First-principles data

B4CrFe in Pmmn by r2SCAN -> modulus of rigidity (G) 226 GPa, Young's modulus 531 GPa